Calculated properties

Compound	Space group	Theory	Mixing enthalpy with respect to P-3m1 InAl$_2$ and P-3m1 PbAl$_2$ [meV per atom]
InPbAl$_4$	P2/m, No. 10	MACE-MPA-0 (machine-learned potential)	7.080